Formula & Symmetry & System & Functional & Remark & Result \\
\hline
Al7InN8 & Cm & P_In defect, alloy with ordered site occupancies & DD-RSH-CAM & a further charge may be stable & highest stable charge 2 e; lowest stable charge 0.00 e \\
diamond cubic Si & - & (N_Si–Zn_Si) defect complex, charge -1, C3v symmetry, atom: the defect's N, with 3 Si as neighbours & r²SCAN & - & single-atom (Einstein) wavenumber (stiffest axis, with all other atoms held) 576 cm-1; single-atom (Einstein) wavenumber (middle axis, with all other atoms held) 571 cm-1; single-atom (Einstein) wavenumber (softest axis, with all other atoms held) 326 cm-1 \\